PBEsol run on 2H-SiC, P substituting for C (PC), site fraction 1/24 (remark: doubtful) finished: net spin moment of the cell = 0.308 μB, largest spin moment on one atom = 0.003 μB
r2SCAN run on L12 NiPt₃, neutral interstitial O (Oᵢ), 32-site supercell (remark: doubtful) finished: net spin moment of the cell = 12.01 μB